1. perovskite LiNiH3, hydrogen-site oxygen, 1/24 substitution: HSE06 hybrid DFT density of states within about 0.4 eV of the Fermi level 0.130 states/eV per atom
2. Mo3 Nb1 S7 Se1 [Pm]: GFN1-xTB (tight binding) (remark: doubtful: it relaxed to a cell whose proportions differ from the given one's by over 8%) density of states within about 0.4 eV of the Fermi level 0.400 states/eV per atom